Calculated properties

| Formula | System | Functional | Remark | Vertical ionization potential [eV] | First adiabatic ionization energy [eV] | Vertical electron affinity [eV] | Adiabatic electron affinity [eV] | Anion VDE [eV] |
|---|---|---|---|---|---|---|---|---|
| gaseous AlH(NiPr2) | name: (diisopropylamido)hydridoaluminium | CCSD(T)//ωB97X-D3(BJ) | not checked against measurements | 7.17 | 5.88 | 0.68 | 1.18 | 1.45 |